compound  space group  case  functional  remark  result
amorphous SiO2 with 4.1×10¹⁴ OH/cm²  -  HfCl4 adsorbed on a full inhibitor layer of HCOOH (bound by HCOOH + OH* → CHO2* + H2O; 4.1 per nm²), 1.45 nm² surface unit cell, gas-phase pressure of 10 Pa  transition-state theory on ωB97M-V//r2SCAN+rVV10  not checked against measurements; one patch of a glass that a learned potential made; the slab has a lower form; with estimated vibrations  base-10 logarithm of the equilibrium fractional coverage of the intact adsorbate at 250 °C, without reactions -0.6
tetragonal PbTiO3  P4mm  Cr on Ti's site, in the growth that favours it most, with chemical potentials relative to the elements of -3.9 eV for Cr and -7.27 eV for Ti  r2SCAN with HSE06 band edges  not checked against measurements  defect formation energy at the valence band maximum (q = +2) -0.49 eV; defect formation energy at the valence band maximum (q = +1) -0.27 eV; defect formation energy at the valence band maximum (q = 0) 0.67 eV; defect formation energy at the valence band maximum (q = -1) 2.00 eV
nitrogen interstitial in the subsurface region of Rh(111)  -  weakest-bound N at 10.6 atoms/nm² (6/cell), most stable site at 2.15–4.3 Å depth, others still adsorbed  BEEF-vdW on rescaled rev-vdW-DF2 geometries  the same calculation in rev-vdW-DF2 missed its lab check on pure metals; reference state: metastable, as a structure with two adatoms bonded lies lower  energy difference ΔE with respect to N at the surface adsorption site 0.25 eV
the reaction MoO2Cl2* + Al* → MoO2Cl* + AlCl* on Mo(111)  -  -  rev-vdW-DF2  this method missed its lab check  barrier height from the separately adsorbed reactants 0.53 eV
one added water molecule (whole or as two hydroxyls) in amorphous InGaZnO4 (cooled at 3 K/ps)  -  at a site beside a void where it rests at charge 0 as two hydroxyls, with O bonded to Zn at 2.17 Å, In at 2.21 Å, Ga at 2.31 Å, and O bonded to Ga at 1.99 Å, In at 2.15 Å  hybrid DFT (HSE06)  a learned potential made the glass; not checked against measurements, and a related check on crystals missed; one site in one model  energy difference ΔE (two hydroxyls minus intact molecule) -0.32 eV
gas-phase reaction CoCp(CO)2 + Si(NH2)4 → Co(NHSi(NH2)3)(CO)2 + CpH  -  second reactant: a molecular model of an amino group; surface modeled: silicon nitride  r2SCAN-D4//ωB97X-D3(BJ)  not checked against measurements; another of the model's groups binds in the highest saddle, which may lie too low  activation enthalpy at 298 K relative to the separated reactants on the triplet surface 152.2 kJ mol⁻¹
originally adsorbate-free (101) facet of anatase TiO2 after an uptake of 1.7 HF per nm²  -  1.16 nm² slab cell  RPBE//r2SCAN+rVV10  -  modification-induced vacuum level shift, measured against the potential deep inside the slab 0.10 eV
gallium nitride (GaN)  P63mc  wurtzite phase, under pure shear stress on the (11-22) plane in the [-1-123] direction  DFT (r2SCAN)  -  ρv² of the slowest elastic wave under 24.5% shear strain 13.3 GPa
reaction 3 Ir(acac)(CO)2(g) + 5 SiH4(g) → Ir3Si5(s) + 3 CH3C(O)CHCCH2(g) + 3/2 CO2(g) + 9/2 CO(g) + 10 H2(g) + 3/2 H2O(g)  -  acac: acetylacetonate  r2SCAN+rVV10//rev-vdW-DF2  this method missed its lab check, putting depositions too far uphill  ΔE_rxn (electronic) 2.48 eV; ΔG at 200 °C with each gas at 1 bar -6.34 eV; ΔG at 300 °C with each gas at 1 bar -7.98 eV; ΔG at 400 °C with each gas at 1 bar -9.64 eV
Al(CH3)2Br/Al3Ta(110) (Al-terminated)  -  -  detailed balance with unit sticking on rev-vdW-DF2  this method missed its lab check on binding energies  log10(kd/s⁻¹) for desorption at 200 °C 2.2; log10(kd/s⁻¹) for desorption at 300 °C 4.9; log10(kd/s⁻¹) for desorption at 400 °C 6.8
ClF3 on a Si0.5Ge0.5(100) slab with Si-bound OH and Ge-bound H on each dimer, on alternating sides of the row  -  coverage 0.82 per nm², reacted: split into Cl (on Si) and 3 × F (on Si), 3 Cl-F bonds opened  HSE06-D3//r2SCAN+rVV10  not checked against measurements; one random arrangement of the alloy; other products may be lower  reaction energy for chemisorption from the gas, with reaction at the surface (negative = exothermic) -11.23 eV
TaH2F2 + F⁻ channel of DEA to gaseous TaH2F3  -  -  B2GP-PLYP-D3(BJ)//ωB97X-D3(BJ)  not checked against measurements  thermodynamic threshold energy at 0 K 2.45 eV